Q: What does a mean-field microkinetic model on optB88-vdW//rev-vdW-DF2 (worse than guessing on published processes) give for thermal ALD of Mo on Mo(110) from Mo(C6H6)2, then O3, then H2 (doses: 10 Pa for 2 s then 100 Pa for 10 s then 100 Pa for 10 s, with 5 s purges) (remark: this model missed its lab check; the model has no sink for the precursor's carbon, so any that stays limits growth; saturation is unsure, as dense layers rebuild the surface; no growth of Mo, with solid MoO2 favoured; that may be false, as this functional puts deposition too far uphill; the precursor alone deposits more if its residues can form a compound; the lack of growth may be false, as a ligand can't leave in the model)?
A: The net growth per cycle of molybdenum at a deposition temperature of 300 °C is 0.00 atoms/nm².